Calculations on interstitial chlorine just below the Si/Ti-terminated (0001) surface of Ti5Si3 (Cl: 2.1 at./nm², strongest-binding site ≤ 2.15 Å deep) with rev-vdW-DF2 (remark: run without spin, though it may be magnetic) yield a vertical offset of Cl above the highest atoms of the clean substrate of -1.25 Å, a shortest Cl–Ti distance of 2.34 Å and an AIM atomic charge q_Cl of -1.09 e.
Calculations on subsurface interstitial Cl under the N-terminated ε-TaN(10-11) surface (1.2 Cl atoms/nm², most stable site 2.15 to 4.3 Å deep) with rev-vdW-DF2 (remark: metastable, as a structure with a displaced host atom lies lower) yield a vertical offset of Cl above the highest atoms of the clean substrate of -4.45 Å, a shortest Cl–Ta distance of 2.21 Å, a shortest Cl–N distance of 2.41 Å and an AIM atomic charge q_Cl of -0.61 e.